compound & space group & method & volume per atom [A^3/atom] \\
\hline
TiMo7 & P4/mmm & PET-OMat-S (machine-learned potential) & 16 \\